Calculated properties

W2MoS3O6 (Cmmm)
functional: PET-OMAD-S (machine-learned potential)
bulk elastic modulus: 126 GPa